First-principles data

Compound & Symmetry & Case & Method & Remark & Highest-frequency Γ mode without LO–TO splitting [1/cm] \\
\hline
orthorhombic CaMoN2 & Pmmn, no. 59 & - & PET-OMat-S (machine-learned potential) & without LO-TO splitting & 887 \\
trigonal Co3Ni2 & P-3m1, no. 164 & - & EAM (force field) & without LO-TO splitting & 317 \\
B2 CuTi & Pm-3m & - & MACE-MPA-0 (machine-learned potential) & without LO-TO splitting & 180 \\
monoclinic Ge6SSe4Te & Cm, no. 8 & - & PET-OMAD-S (machine-learned potential) & without LO-TO splitting & 231 \\
tetragonal Y2ScInAs4 & I-4m2, no. 119 & - & PET-MAD-S 1.6 (machine-learned potential) & without LO-TO splitting & 212 \\
Sc4BP2 & I4/mmm & - & PET-OMAD-S (machine-learned potential) & without LO-TO splitting & 672 \\
trigonal SrCu2CdSb2 & P-3m1, no. 164 & - & DFT (PBEsol) & without LO-TO splitting & 163 \\
rhombohedral PtAuSn6 & R-3, no. 148 & - & DFT (PBEsol) & without LO-TO splitting & 174 \\
rhombohedral MgY2SiSe6 & R-3, no. 148 & - & SevenNet-l3i5 (machine-learned potential) & without LO-TO splitting & 274 \\
triclinic C4H5BrClN3 & P-1, no. 2 & at 1.5 GPa & r2SCAN+D3(BJ) & without LO-TO splitting & 3522 \\
trigonal Cs3H2F & P-3m1, no. 164 & - & DFT (PBEsol) & without LO-TO splitting & 724 \\
cubic yttrium monoselenide & Fm-3m, no. 225 & on the lattice of YPo & r2SCAN meta-GGA & without LO-TO splitting & 96 \\
orthorhombic Ta3VNi2 & Fmm2, no. 42 & - & PET-OMat-S (machine-learned potential) & without LO-TO splitting & 338 \\
trigonal Ge5Si10C & P3m1, no. 156 & - & MACE-MPA-0 (machine-learned potential) & without LO-TO splitting & 517 \\
rhombohedral PbIn2SnO6 & R-3, no. 148 & - & DFT (PBEsol) & without LO-TO splitting & 538 \\
C4H8N10O8 & P-1 & - & HSE06+D3(BJ) & without LO-TO splitting & 3464 \\